Calculated properties

Compound & Symmetry & Functional & Remark & net magnetization [μ_B/atom] \\
\hline
Mn2CoZn & F-43m & LDA & not the ground state; doubtful & 0.29 \\
ScTi2AlO6 & R3 & PBEsol & - & 0.20 \\